DFT results

DFT-r2SCAN gives hexagonal InGaO3 (uniaxially strained by -2.25% along [11-20]) (remark: without LO-TO splitting) a top zone-centre optical mode of 673 cm-1.
r2SCAN+D3(BJ) predicts that Sn2S2SeTe (P3m1) (-0.5% uniaxial strain along [1-100]) (remark: without LO-TO splitting) has a top zone-centre optical mode of 317 cm-1.
DFT-r2SCAN predicts that IrNiCu2 (P4mm) has a volume of 12 A^3/atom.
DFT-HSE06 gives Au5Al (Cmmm, no. 65) an electronic DOS in a window of about ±0.2 eV centered on the Fermi energy of 0.252 states/eV per atom.
r2SCAN+D3(BJ) predicts that Ti3Mo3PtAl (R3) has a volume of 15 A^3/atom.
Stillinger-Weber (force field) predicts that ordered Cd0.5Hg0.5S0.75Te0.25 (Pm, no. 6) has a bulk elastic modulus of 58 GPa.
optB86b-vdW+SOC predicts that MnCuAl (P4/nmm, no. 129) has a theoretical E_gap of 0.0 eV.
r2SCAN-L gives B2 RuAl (uniaxially strained by -4.5% along [111]) a product of resistivity and electron mean free path in the ab plane of 5.604 10⁻¹⁶ Ω m², a ρλ figure of merit for c-axis transport of 5.596 10⁻¹⁶ Ω m², an E_strain of 32.41 meV per atom and a tension-positive uniaxial stress of -18.18 GPa.
DFT-PBEsol predicts that ordered Sn0.2Ge0.8S0.2Se0.8 (R3m, no. 160) (uniaxially strained by -1% along [0001]) (remark: doubtful: it relaxed to a cell whose proportions differ from the given one's by over 8%) has a minimum optical phonon frequency ω_min at the Γ point (imaginary modes negative) of 46.40 cm-1.
DFT-r2SCAN predicts that OsBiSb (Pmn2_1, no. 31) has a mass density of 12.56 g/cm3, a mean nearest-neighbour distance of 2.670 Å, a unit cell dimension a of 3.300 Å, a b-axis length of 6.094 Å, a unit-cell parameter c of 6.853 Å and an average nearest-neighbor distance at the 4-coordinate Bi site of 2.828 Å.
HSE03 gives ordered Sr2.5Ca0.5Ag2Hg (C2/m, no. 12) a volume of 31 A^3/atom.
MACE-MPA-0 (machine-learned potential) predicts that Ta4Mo5 (P-3m1, no. 164) has a minimum optical phonon frequency ω_min at the Γ point (imaginary modes negative) of 108.8 cm-1.
PET-OMat-S (machine-learned potential) predicts that Cd7S4Te3 (R3m, no. 160) (remark: without LO-TO splitting) has a top zone-centre optical mode of 273 cm-1.
DFT-PBEsol gives Mg4Cd2TeSe5 (P1, no. 1) (uniaxially strained by -2% along [001]) a longest Mg bond length in the first coordination shell of 2.755 Å and a ⟨ε_⊥⟩ of 0.716 %.
SevenNet-l3i5 (machine-learned potential) gives SnCdZnO3 (P-3m1, no. 164) a G_Hill of 20.02 GPa, a polycrystalline Young's modulus (Hill) of 57.08 GPa, an elastic modulus C11 of 142.6 GPa, an elastic modulus C12 of 117.5 GPa, an elastic modulus C13 of 106.7 GPa and an elastic modulus C33 of 225.9 GPa.
DFT-r2SCAN gives Al5Ga (Cmmm) a formation energy from the elements of 0.0 eV/atom.
DFT-r2SCAN gives Ca2Li3Ga (Cm, no. 8) (constrained to the Ca2Au3Ga lattice) a mean nearest-neighbour distance of 2.748 Å and a d_avg (Li site to first-shell neighbours) of 3.043 Å.
SevenNet-l3i5 (machine-learned potential) predicts that TiMo7 (P4/mmm, no. 123) (remark: without LO-TO splitting) has a top zone-centre optical mode of 213 cm-1.
evGW0@r2SCAN gives SnSi2 (I-4m2, no. 119) (biaxial ε_∥ = +2%, (001) plane) a theoretical E_gap of 0.6 eV.
DFT-PBEsol predicts that CdZn2S2Se (Imm2, no. 44) has a volume of 22 A^3/atom.
DFT-r2SCAN predicts that ZrMo2C (Cmmm, no. 65) (constrained to the ZrTa2C lattice) has an electronic DOS in a window of about ±0.2 eV centered on the Fermi energy of 0.874 states/eV per atom, a Fermi velocity averaged over the Fermi surface of 3.123 10⁵ m/s, a Drude ħω_p (rms average over x, y and z) of 4.294 eV and a directionally averaged resistivity–mean free path product of 10.30 10⁻¹⁶ Ω m².
optB88-vdW gives AgRu2 (P6_3/mmc, no. 194) a formation energy from the elements of 0.3 eV/atom.
DFT-PBEsol predicts that Sc4As3Te (Cmmm, no. 65) has a Debye characteristic temperature from elastic data of 389.8 K.
DFT-r2SCAN gives In2Si2O7 (C2/m, no. 12) (-2.4% uniaxial deformation along [010], cell otherwise fixed) a theoretical E_g^dir of 3.865 eV.